Calculated properties

K3Cs (No. 225) by DFT (PBE) (remark: without LO-TO splitting) -> maximum zone-center phonon frequency (no LO-TO splitting) 65 cm^-1
ZrNb5CN5 (P4mm) by MACE-MPA-0 (machine-learned potential) (remark: without LO-TO splitting) -> maximum zone-center phonon frequency (no LO-TO splitting) 615 cm^-1
rutile SnO2 (P42/mnm) by DFT (PBEsol) (remark: without LO-TO splitting) -> maximum zone-center phonon frequency (no LO-TO splitting) 733 cm^-1; vs lab value: highest zone-centre phonon = 776 cm⁻¹ (rutile, single crystal, B2g, Raman)
GaIn2PSb2 (No. 44), +1.8% shear strain between [100] and [001] by PET-OMat-S (machine-learned potential) (remark: without LO-TO splitting) -> maximum zone-center phonon frequency (no LO-TO splitting) 287 cm^-1
ZnSiN2 (P3m1), +2.4% biaxial strain in the (0001) plane, other dimensions held by DFT (PBE) (remark: without LO-TO splitting) -> maximum zone-center phonon frequency (no LO-TO splitting) 950 cm^-1
CaCsH3 (No. 221), +2% biaxial strain in the (111) plane by DFT-LDA (remark: without LO-TO splitting) -> maximum zone-center phonon frequency (no LO-TO splitting) 1061 cm^-1
RuZrC (No. 189) by PET-OMat-S (machine-learned potential) (remark: without LO-TO splitting) -> maximum zone-center phonon frequency (no LO-TO splitting) 420 cm^-1
PbAgCa2 (No. 38) by PET-MAD-S 1.6 (machine-learned potential) (remark: without LO-TO splitting) -> maximum zone-center phonon frequency (no LO-TO splitting) 179 cm^-1